wurtzite AlN (space group P63mc), interstitial N, charge -3, Cs symmetry
functional: r²SCAN
smallest bond length r(N–Al) at the defect centre: 1.782 Å
net spin magnetic moment: 0 Bohr magnetons